First-principles data

| Compound | Symmetry | System | Method | Substitutional energy [eV] |
|---|---|---|---|---|
| CrB-type NbB | - | substitutional phosphorus on the boron site, 1 in 14 | DFT-r2SCAN | 0.73 |
| V2Pd3 | I4/mmm | Co substituting for Pd (next to 4 Pd and 8 V), 1 in 15 | MACE-MPA-0 (machine-learned potential) | 0.17 |
| La4As2SbBi | P2/m | Lu substituting for La (next to 3 As, 2 Bi and 1 Sb), 1 in 16 | SevenNet-0 (machine-learned potential) | 0.48 |
| ZnS | Cm | Si substituting for Zn (site 2 of 5), 1 in 15 | DFT-r2SCAN | 3.36 |